With r²SCAN, we obtain for the tetragonal Co8Zn (100) surface (space group I4/mmm, no. 139) (half a layer of Co2Zn termination above 3 Co) a half the trace of the surface stress tensor (tensile positive) of 1.9 N/m.
With r²SCAN, we obtain for the cubic BaAuGa (110) surface (space group P2_13, no. 198) (Ba termination above BaAuGa) a half the trace of the surface stress tensor (tensile positive) of 0.4 N/m.
Calculations on the α-lanthanum disulphide (100) surface (space group P2_1/c, no. 14) (S termination above La) with r²SCAN yield a half the trace of the surface stress tensor (tensile positive) of 2.0 N/m.
Calculations on the tetragonal Pr9Ga4 (110) surface (space group I4/m, no. 87) (Pr termination above Ga) with r²SCAN yield a half the trace of the surface stress tensor (tensile positive) of 0.5 N/m.
Calculations on the tetragonal DyCoGa5 (101) surface (space group P4/mmm, no. 123) (half a layer of Dy termination above Ga) with r²SCAN yield a half the trace of the surface stress tensor (tensile positive) of 2.0 N/m.
Calculations on the tetragonal Ca2Bi (110) surface (space group I4/mmm, no. 139) (half a layer of Ca termination above CaBi) with r2SCAN+rVV10 yield a half the trace of the surface stress tensor (tensile positive) of 0.2 N/m.
Calculations on the tetragonal Sc2RuAg3 (100) surface (space group P4/mmm, no. 123) (half a layer of Sc2Ag termination above RuAg2) with r²SCAN yield a half the trace of the surface stress tensor (tensile positive) of 2.1 N/m.
Calculations on the orthorhombic PrCoGa (101) surface (space group Pnma, no. 62) (Pr termination above Ga) with r²SCAN yield a half the trace of the surface stress tensor (tensile positive) of 1.9 N/m.
With r²SCAN, we obtain for the (110) surface of L12 ZrPt3 (space group Pm-3m) (ending in half a plane of ZrPt over 2 Pt) a half the trace of the surface stress tensor (tensile positive) of 3.0 N/m.
Calculations on the CsCl-type VMn (111) surface (half a layer of Mn termination above V) with r²SCAN yield a half the trace of the surface stress tensor (tensile positive) of 0.7 N/m.
Calculations on the tetragonal SrAl4 (101) surface (space group I4/mmm, no. 139) (half a layer of Sr termination above Al) with r²SCAN yield a half the trace of the surface stress tensor (tensile positive) of 0.6 N/m.
With r²SCAN, we obtain for the (100) surface of Cu2TiTe3 (space group C2/m) (ending in Cu over 2 Te) a half the trace of the surface stress tensor (tensile positive) of -0.3 N/m.
With r²SCAN, we obtain for the monoclinic Y2Hf2N3 (001) surface (space group C2/m, no. 12) (Hf termination above N) a half the trace of the surface stress tensor (tensile positive) of 1.1 N/m.
Calculations on the tetragonal Y2NiRu (102) surface (space group P4/mmm, no. 123) (Y2NiRu termination above Y2NiRu) with r²SCAN yield a half the trace of the surface stress tensor (tensile positive) of 1.9 N/m.
With r²SCAN, we obtain for the tetragonal AgCuIn2S4 (103) surface (space group I-42m, no. 121) (half a layer of Ag termination above S) a half the trace of the surface stress tensor (tensile positive) of 0.3 N/m.
With r²SCAN, we obtain for the hexagonal SmAuSn (10-10) surface (space group P6_3mc, no. 186) (AuSn termination above 2 Sm) a half the trace of the surface stress tensor (tensile positive) of 0.9 N/m.
With r²SCAN, we obtain for the tetragonal CuGa2S4 (001) surface (space group P-42m, no. 111) (half a layer of Cu termination above 2 S) a half the trace of the surface stress tensor (tensile positive) of 0.3 N/m.
Calculations on the monoclinic Sr3Au4Sb2 (010) surface (space group C2/m, no. 12) (Sr3Au4Sb2 termination above Sr3Au4Sb2) with r2SCAN+rVV10 yield a half the trace of the surface stress tensor (tensile positive) of 1.0 N/m.
Calculations on the monoclinic Nb2VC2 (001) surface (space group C2/m, no. 12) (V termination above NbC) with r²SCAN yield a half the trace of the surface stress tensor (tensile positive) of 1.0 N/m.
With r²SCAN, we obtain for the (110) surface of La6In2CO (space group Fm-3m) (ending in half a plane of La over La2In2CO) a half the trace of the surface stress tensor (tensile positive) of 0.6 N/m.
With r2SCAN+rVV10, we obtain for the (110) surface of Tl3VSe4 (space group I-43m) (ending in half a plane of Tl over Se) a half the trace of the surface stress tensor (tensile positive) of 0.2 N/m.
With r²SCAN, we obtain for the cubic NaBa2ReO6 (111) surface (space group Fm-3m, no. 225) (half a layer of Na termination above Ba) a half the trace of the surface stress tensor (tensile positive) of 0.5 N/m.
Calculations on the orthorhombic Cu7Ag (011) surface (space group Pmmm, no. 47) (half a layer of Cu termination above Cu, Cu, Cu and Ag) with r²SCAN yield a half the trace of the surface stress tensor (tensile positive) of 1.6 N/m.
Calculations on the C54 titanium digermanide (001) surface (space group Fddd, no. 70) (TiGe2 termination above TiGe2) with r²SCAN yield a half the trace of the surface stress tensor (tensile positive) of 3.1 N/m.